Computed values

LAK with a full core hole on r2SCAN geometries run on InGaZnO4 (amorphous, quench rate = 3 K/ps), O atom (neighbours Ga at 1.85 Å (which has 4 O), In at 2.09 Å (6 O), In at 2.20 Å (6 O)), defect-free quenched configuration #4, spectral broadening 1 eV, measured ZnO peak used as the energy calibration standard (remark: not checked against measurements; a learned potential made the glass) finished: maximum cross-section σ_max of the 1st of 4 O K-edge absorption peaks = 0.99 Mb, O K-edge absorption cross section at the 2nd of 4 peaks = 0.78 Mb, O K-edge XANES peak cross-section (peak 3 of 4) = 0.57 Mb, absolute height of the 4th of 4 oxygen K-edge XAS peaks = 0.42 Mb